- alpha-quartz BeF<sub>2</sub> (0001), 8.7 Å film: PET-OMat-S (machine-learned potential) surface energy 0.8 J/m²
- gamma′-TaCo<sub>3</sub> (111), 4.1 Å film: EAM (force field) surface energy 2.0 J/m²
- rock-salt ZnO (001), 4.3 Å film: PET-OMAD-S (machine-learned potential) surface energy 0.7 J/m²
- Fe<sub>3</sub>Co<sub>2</sub> (0001) in R-3m, 8.2 Å film: EAM (force field) surface energy 2.2 J/m²
- trigonal Te (0001) in P3<sub>1</sub>21, 14.0 Å film: BLYP (remark: doubtful: it includes the strain energy of another functional's geometry) surface energy 0.4 J/m²
- rutile IrO<sub>2</sub> (001), 6.3 Å film: PBEsol surface energy 2.6 J/m²
- cubic ZnS (110), 15.2 Å film: PET-MAD-S 1.6 (machine-learned potential) surface energy 0.6 J/m²
- ZrFePdSi2 in I-4m2, (100) surface, 5.8 Å film: PBEsol (remark: doubtful: it includes the strain energy of another functional's geometry) surface energy 2.5 J/m²
- rock-salt BaS (110) in Fm-3m, 11.2 Å film: PET-OMat-S (machine-learned potential) surface energy 0.7 J/m²
- CsRbClI in R3m, (11-20) surface, 10.2 Å film: PBE surface energy 0.1 J/m²
- InBi (100) in P4/nmm, 7.4 Å film: PBE surface energy 0.4 J/m²
- hexagonal MoP (11-20), 4.9 Å film: r2SCAN+SOC surface energy 2.3 J/m²